DFT results

crystal & system & theory & remark & total Bader charge of the atoms that came from the gas (with the products adsorbed) [e] \\
\hline
bare Cu2O(111) slab & etch step HBr(g) → Br (on 1 Cu) + H (on 1 O), with the surface's Cu-Cu formed, and Cu-Cu parted (HBr splitting its H-Br bond, starting over Cu and O), in-plane cell area of 1.24 nm² & r2SCAN+rVV10 & the surface is metastable, as it has a lower form; charges from the smooth valence density & 0.15 \\
β-Si3N4(10-10) with 4.5 NH2 and 4.5 NH per nm² & etch step (*N)2SiF2 + HCl(g) → (*N)SiClF2 + *NH (HCl breaking the Si-N back bond; once the site has reacted with 1 HF), 1.32 nm² cell & r2SCAN+rVV10 & charges from the smooth valence density & -0.31 \\